Computed values

Within PBEsol, Ra2LaOsO6 in Fm-3m, no. 225 (remark: not the ground state) is found to have a compression modulus of 137 GPa.
CaMgRu2O6 in P312, no. 149 was studied in MACE-MPA-0 (machine-learned potential) (remark: not the ground state), where its compression modulus equals 111 GPa.
Within SevenNet-l3i5 (machine-learned potential), BaSr2Sc2O6 in I4/mmm, no. 139 is found to have a compression modulus of 96 GPa.
InGa2Al2P5 in I-4m2, no. 119 was studied in MACE-MPA-0 (machine-learned potential), where its compression modulus equals 84 GPa.
In5AsP3Sb in P1, no. 1 was studied in MACE-MPA-0 (machine-learned potential), where its compression modulus equals 58 GPa.
Within PET-OMAD-S (machine-learned potential), Rh4As4Te3Se in R3 is found to have a compression modulus of 127 GPa.
CsRb2K2LiBi2 in R-3m, no. 166 was studied in PBEsol, where its compression modulus equals 12 GPa.
Within MACE-MPA-0 (machine-learned potential), SrEu2Ag6Si6 in Fmmm is found to have a compression modulus of 72 GPa.
NbPd3 in P63/mmc was studied in PBEsol, where its compression modulus equals 225 GPa.
Within rev-vdW-DF2, Al2S2Se in C2/m, no. 12 is found to have a compression modulus of 35 GPa.
Within MACE-MPA-0 (machine-learned potential), W5Ta2Mo2 in Immm is found to have a compression modulus of 338 GPa.
Cu8P in I4/mmm, no. 139 was studied in SevenNet-0 (machine-learned potential), where its compression modulus equals 135 GPa.
Ca2MgMoO6 in Fm-3m, no. 225 was studied in r2SCAN, where its compression modulus equals 152 GPa.
Within HSE06, NbV2 in P63/mmc, no. 194 is found to have a compression modulus of 211 GPa.
Within PBEsol, MgHgZnTe3 in Imm2, no. 44 is found to have a compression modulus of 42 GPa.
Within PBEsol, LaYCu2O4 in P-3m1, no. 164 is found to have a compression modulus of 117 GPa.
Within PBEsol, Ta2Ti5WMo4 in I4/mmm is found to have a compression modulus of 191 GPa.
Within PBEsol, FrYS2 in R-3m is found to have a compression modulus of 46 GPa.
TiNiSi2 in P4/nmm, no. 129 was studied in PET-OMat-S (machine-learned potential), where its compression modulus equals 136 GPa.
Within PBEsol, NiCu2Al in R3m is found to have a compression modulus of 156 GPa.
Within PBEsol, RbNaSe in P4/nmm, no. 129 is found to have a compression modulus of 21 GPa.
Y2PdAs2 in P63mc, no. 186 was studied in PBEsol, where its compression modulus equals 97 GPa.
CrPdAu2 in P4/mmm, no. 123 was studied in HSE06, where its compression modulus equals 136 GPa.
Within PBEsol, Cu7In6 in R-3m is found to have a compression modulus of 95 GPa.